amorphous form of InGaZnO$_4$, In atom (neighbours O at 2.07, 2.10, 2.13, 2.20, 2.28 and 2.62 Å; nearest metal Zn at 3.02 Å; 5.27 Å from the defect) at an O vacancy (charge +1; the missing O was bonded to 1 In, 1 Ga and 1 Zn; nearest metals Zn at 1.9 Å, Ga at 2.0 Å, In at 2.6 Å, Ga at 2.6 Å and In at 2.9 Å); LAK on r²SCAN geometries (remark: a learned potential made the glass; it may ionize in a larger cell; this form is never the stable one in HSE06); site-projected s spin magnetisation (PAW sphere): 0.005 electrons; p-projected spin density integrated over the atomic PAW sphere: 0.002 electrons; net spin of d character in the atom's projector augmented-wave sphere: 0.001 electrons
aqueous [GaF4(H2O)2]⁻, octahedral, singlet; B3LYP-D4/C-PCM with no outer waters; internuclear distance of the Ga–F bond: 1.875 Å; Ga–O$_w$ bond distance: 2.172 Å
amorphous SiO$_2$ with 4.1 OH groups/nm², O atom (in a molecule with no bond to the surface; bonded to C; one of 2 alike) of intact adsorbed CoCp(CO)2, θ = 0.69 nm⁻²; r²SCAN+rVV10 (remark: one small patch, and a learned potential made the glass; the surface is metastable, as it has a lower form); internuclear distance of the oxygen-carbon bond: 1.15 Å; height above the topmost non-hydrogen atom of the adsorbate-free surface: 1.7 Å
wurtzite Al$_{0.86}$Sc$_{0.14}$N(0001) capacitor with Ru(0001) electrodes under short-circuit boundary conditions, 8 cation layers thick, ordered alloy with zigzag minority-cation chains, hcp Ru strained to match the film, single domain, abrupt interfaces; r²SCAN+rVV10 (remark: this method missed its lab check; includes any change in the interface's bonding); ferroelectric modulation of the electron barrier height (polarisation away from minus towards the electrode): -0.33 eV; n-type SBH difference between polarization states (away from minus toward the electrode, scaled to large film thickness): -0.32 eV; effective screening length λ$_{eff}$: -0.012 Å